{"compound": "Ta4V5", "space_group": "P-3m1", "method": "WC", "electronic DOS in a window of about ±0.2 eV centered on the Fermi energy [states/eV per atom]": 1.623}
{"compound": "Au3Cu7", "space_group": "C2/m", "system": "+2.4% uniaxial strain along [100]", "method": "PBEsol", "electronic DOS in a window of about ±0.2 eV centered on the Fermi energy [states/eV per atom]": 0.287, "strain energy [meV/atom]": 2.917, "uniaxial tensile stress (negative in compression) [GPa]": 2.695}
{"compound": "hexagonal CoFePt", "space_group": "P6₃/mmc", "system": "at 3 GPa", "method": "LDA", "electronic DOS in a window of about ±0.2 eV centered on the Fermi energy [states/eV per atom]": 0.583, "near-EF spin polarization [%]": -45.87, "largest atomic spin magnetic moment [Bohr magnetons]": 2.651}
{"compound": "tetragonal Cu₃Ti₂", "space_group": "P4/nmm", "system": "applied [100]–[001] shear of +2.25%", "method": "r2SCAN", "electronic DOS in a window of about ±0.2 eV centered on the Fermi energy [states/eV per atom]": 0.341, "near-EF spin polarization [%]": -1.16, "largest atomic spin magnetic moment [Bohr magnetons]": 0.361, "strain energy [meV/atom]": 1.850, "shear stress τ [GPa]": 1.909}
{"compound": "rhombohedral C₅HfV₄", "space_group": "R-3m", "method": "PBEsol", "electronic DOS in a window of about ±0.2 eV centered on the Fermi energy [states/eV per atom]": 0.364}
{"compound": "tetragonal AgAl₅Cu₄", "space_group": "P4/mmm", "method": "PBEsol", "electronic DOS in a window of about ±0.2 eV centered on the Fermi energy [states/eV per atom]": 0.330}
{"compound": "monoclinic Ru₂Y₃Zn₄", "space_group": "C2/m", "method": "PBEsol", "electronic DOS in a window of about ±0.2 eV centered on the Fermi energy [states/eV per atom]": 0.542}
{"compound": "cubic AlPtTa₆", "space_group": "Pm-3", "method": "BLYP", "electronic DOS in a window of about ±0.2 eV centered on the Fermi energy [states/eV per atom]": 1.285}
{"compound": "Co4CuSn5", "space_group": "P4/mmm", "method": "PBEsol", "electronic DOS in a window of about ±0.2 eV centered on the Fermi energy [states/eV per atom]": 0.778, "near-EF spin polarization [%]": -48.83, "largest atomic spin magnetic moment [Bohr magnetons]": 0.675}
{"compound": "trigonal Al₃As₂P", "space_group": "P-3m1", "method": "PBEsol", "electronic DOS in a window of about ±0.2 eV centered on the Fermi energy [states/eV per atom]": 0.361, "Hill-averaged shear modulus GH [GPa]": 39.12, "modulus of elasticity (Hill average) [GPa]": 103.2, "elastic tensor component C11 [GPa]": 146.8, "elastic tensor component C12 [GPa]": 61.47, "elastic tensor component C13 [GPa]": 77.58}
{"compound": "tetragonal Nb₂Ta₅", "space_group": "I4/mmm", "system": "biaxially strained by -3% in the (001) plane", "method": "r2SCAN", "remark": "doubtful: the k-mesh, or the interpolation on it, may be too coarse", "electronic DOS in a window of about ±0.2 eV centered on the Fermi energy [states/eV per atom]": 1.308}
{"compound": "monoclinic Hf₅Sc", "space_group": "Cm", "system": "at 1 GPa", "method": "OFR2", "electronic DOS in a window of about ±0.2 eV centered on the Fermi energy [states/eV per atom]": 0.671}
{"compound": "monoclinic AgCu₂Pt", "space_group": "P2/c", "system": "biaxially strained by +2% in the (001) plane", "method": "PBEsol", "electronic DOS in a window of about ±0.2 eV centered on the Fermi energy [states/eV per atom]": 0.386, "strain energy [meV/atom]": 9.135, "average in-plane stress (tensile positive) [GPa]": 5.220}
{"compound": "Ba4Mg3Zn", "space_group": "P4/mmm", "system": "-1.2% biaxial strain in the (001) plane", "method": "LDA", "electronic DOS in a window of about ±0.2 eV centered on the Fermi energy [states/eV per atom]": 0.828, "strain energy [meV/atom]": 0.813, "average in-plane stress (tensile positive) [GPa]": -0.337}
{"compound": "monoclinic Ag₇Ni₃", "space_group": "C2/m", "method": "LDA", "electronic DOS in a window of about ±0.2 eV centered on the Fermi energy [states/eV per atom]": 0.756}
{"compound": "rhombohedral Al₂Co₃W₃", "space_group": "R32", "method": "N12", "electronic DOS in a window of about ±0.2 eV centered on the Fermi energy [states/eV per atom]": 0.886}